| crystal | system | functional | shortest nonbonded distance from adsorbate H to surface In [Å] | largest change in C-H bond length on adsorption [Å] |
|---|---|---|---|---|
| CH₄ adsorbed at the hydroxylated (111) facet of bixbyite-structured In₂O₃ bearing 3.4 bridging OH groups per nm² | coverage 0.56 per nm², intact | r2SCAN+rVV10 | 3.13 | 0.004 |